First-principles data

(1 1 0)-oriented monoclinic Mg$_3$La$_4$Co$_2$ surface in No. 10, 9.9 Å thick / GGA-PBEsol / γ$_{surf}$ 0.98 J/m²
(0001)-oriented rhombohedral Au$_3$Sn$_3$Bi surface in No. 148, 12.1 Å thick / HISS (remark: doubtful: it includes the strain energy of another functional's geometry) / γ$_{surf}$ 0.41 J/m²
(1 1 0)-oriented tetragonal Y$_3$Ru$_2$Au surface in No. 123, 4.8 Å thick / HSE (remark: doubtful: it includes the strain energy of another functional's geometry) / γ$_{surf}$ 1.31 J/m²
(0 1 0)-oriented orthorhombic K$_2$AuCoO$_4$ surface in No. 38, 11.1 Å thick / r²SCAN / γ$_{surf}$ 0.26 J/m²
(1 1 0)-oriented orthorhombic Fe$_7$Co surface in No. 69, 4.0 Å thick / PET-OMat-S (machine-learned potential) / γ$_{surf}$ 2.41 J/m²
(0001)-oriented hexagonal Ta$_3$S$_4$ surface in No. 176, 5.0 Å thick / PET-OMat-S (machine-learned potential) / γ$_{surf}$ 0.96 J/m²
(1 0 0)-oriented tetragonal ordered In$_{0.6}$Al$_{0.4}$Sb surface in No. 119, 6.8 Å thick / HSE / γ$_{surf}$ 0.52 J/m²
(1 0 0)-oriented monoclinic Zr$_2$Ta$_3$Ge$_4$ surface in No. 14, 13.0 Å thick / MACE-MPA-0 (machine-learned potential) / γ$_{surf}$ 1.67 J/m²